Simulation summary

Calculations on CoCuAl (I4mm) with r2SCAN yield a lattice constant a of 2.840 Å, a lattice constant c of 8.603 Å, a density of 7.153 g/cm³, a mean distance to the nearest neighbour of 2.432 Å, a shortest distance from Cu to its first shell of neighbours of 2.484 Å and a longest distance from Cu to its first shell of neighbours of 2.840 Å.